PtAu2Zn (I-4m2) by DFT (LDA) => computed VBM–CBM gap 0.00 eV